Simulation summary

Crystal, Symmetry, Case, Method, Result
rock-salt ZrN, Fm-3m, (111) in-plane biaxial strain of -3%, HSE06, electronic DOS in a window of about ±0.2 eV centered on the Fermi energy 0.265 states/eV per atom; Fermi velocity averaged over the Fermi surface 11.77 10⁵ m/s
trigonal indium selenide (In2Se), P-3m1, "-1.5% (11-20) biaxial strain, out-of-plane dimension fixed", HSE06, electronic DOS in a window of about ±0.2 eV centered on the Fermi energy 0.266 states/eV per atom; Fermi velocity averaged over the Fermi surface 8.904 10⁵ m/s; E_strain 2.961 meV per atom; mean biaxial stress (tension positive) -1.227 GPa
Pt4Ag3, I4/mmm, -, r2SCAN+SOC, electronic DOS in a window of about ±0.2 eV centered on the Fermi energy 0.720 states/eV per atom
tetragonal titanium nickel silicide (TiNiSi2), P4/nmm, -, LDA, electronic DOS in a window of about ±0.2 eV centered on the Fermi energy 0.694 states/eV per atom
orthorhombic ordered Hf3Te0.5Se1.5, Amm2, lattice parameters set to Ti6TeSe3 values, rev-vdW-DF2, electronic DOS in a window of about ±0.2 eV centered on the Fermi energy 0.395 states/eV per atom
millerite (NiS), -, -, LAK, electronic DOS in a window of about ±0.2 eV centered on the Fermi energy 0.428 states/eV per atom
Zr3Ga, P63/mmc, -, r²SCAN, electronic DOS in a window of about ±0.2 eV centered on the Fermi energy 0.840 states/eV per atom
orthorhombic Sn3Si2C3, Fmm2, lattice parameters set to Ge3Si2C3 values, vdW-DF2, electronic DOS in a window of about ±0.2 eV centered on the Fermi energy 0.081 states/eV per atom
tetragonal Re-Co-Al compound Re2CoAl3, P4/mmm, -, HISS, electronic DOS in a window of about ±0.2 eV centered on the Fermi energy 0.558 states/eV per atom; single-crystal elastic constant C11 180.9 GPa; single-crystal elastic constant C12 306.4 GPa; single-crystal elastic constant C13 209.1 GPa; single-crystal elastic constant C33 316.5 GPa; single-crystal elastic constant C44 132.3 GPa
LuCuSn, P63mc, -, r²SCAN, electronic DOS in a window of about ±0.2 eV centered on the Fermi energy 0.128 states/eV per atom
WPt5, P-62m, -, HSE06, electronic DOS in a window of about ±0.2 eV centered on the Fermi energy 0.799 states/eV per atom
cubic Ca-Li-Sc-In compound CaLiScIn, F-43m, lattice parameters set to CaMgScIn values, optB88-vdW, electronic DOS in a window of about ±0.2 eV centered on the Fermi energy 0.720 states/eV per atom; Fermi velocity averaged over the Fermi surface 3.019 10⁵ m/s